| formula | space group | system | theory | remark | ²⁷Al Fermi contact coupling A_iso [MHz] | axial part b of the aluminum-27 hyperfine interaction (A∥ = A_iso + 2b) [MHz] |
|---|---|---|---|---|---|---|
| wurtzite aluminium nitride | - | (V_N + V_Al) complex, charge +3, spin 3/2, about Cs symmetry, nucleus: Al with 4 N at 1.87 to 1.88 Å, 1.88 Å from the atom with the most spin, mean of 2 alike | r2SCAN on HSE06 geometries | a state with opposed spins is lower; the ground state is unsure; the isotropic part lacks core polarization | -10.0 | 0.38 |
| α-aluminium oxide | R-3c | (N_O + C_O) complex, charge +1, spin 1, about C1 symmetry, nucleus: Al with 5 O at 1.86 to 1.99 Å and 1 C at 2.02 Å, 2.02 Å from the atom with the most spin | DD-PBE0 on HSE06 geometries | the ground state is unsure; the isotropic part lacks core polarization | 64.2 | 7.34 |
| 4H-carborundum | - | Al_Si center, 4H polytype, charge 0, spin 1/2, on the hexagonal site of Si, about C1 symmetry, nucleus: Al with 4 C at 1.97 to 2.01 Å, part of the defect, 2.01 Å from the atom with the most spin | DD-PBE0 on HSE06 geometries | the cell is far too small for this state; sensitive to the k-mesh; rough, as it's sensitive to the k-mesh; the isotropic part lacks core polarization | -14.8 | 3.85 |
| α-quartz silicon(IV) oxide | P3221 | (As_Si + Al_Si) complex, charge -1, spin 1/2, about C1 symmetry, nucleus: Al with 4 O at 1.72 to 1.75 Å, part of the defect, 3.15 Å from the atom with the most spin | DD-PBE0 on HSE06 geometries | this charge is never the stable one; the isotropic part lacks core polarization | -2.02 | -0.27 |
| diamond cubic elemental silicon | Fd-3m | (V_Si + Al_Si) complex, charge -2, spin 1/2, about C2h symmetry, nucleus: Al with 6 Si at 2.70 to 2.74 Å, part of the defect, 2.73 Å from the atom with the most spin | r2SCAN on HSE06 geometries | the isotropic part lacks core polarization | -55.7 | 1.68 |